Simulation summary

NH2/NH-terminated β-Si3N4(0001) (6.0 NH2/nm², 6.0 NH/nm²), etch step (*N)2(*NH)Si(CF3) + HF(g) → (*N)2(*NH)SiF + CHF3(g) (HF replacing CF3), A_cell = 1.50 nm² by r2SCAN+rVV10 -> Si-F distance at the transition state (a bond that the reaction forms) 3.29 Å, C-H distance at the transition state (a bond that the reaction forms) 1.48 Å, F-H distance at the transition state (a bond that the reaction breaks) 1.08 Å, Si-C distance at the transition state (a bond that the reaction breaks) 3.08 Å, lower bound on the transition state's imaginary frequency 227 cm-1